1. reduced-density amorphous InGaZnO4 (ρ = 5.53 g cm⁻³), 24 Zn atoms, defect-free, melt-quenched sample 7: r2SCAN with semicore states (remark: such values missed their lab check; a learned potential made the glass) mean size of the quadrupole coupling C_Q of ⁶⁷Zn (over all) 22.9 MHz, mean size of the quadrupole coupling C_Q of ⁶⁷Zn (over the 21 bonded to 4 O) 22.9 MHz, mean size of the quadrupole coupling C_Q of ⁶⁷Zn (over the 3 bonded to 5 O) 23.3 MHz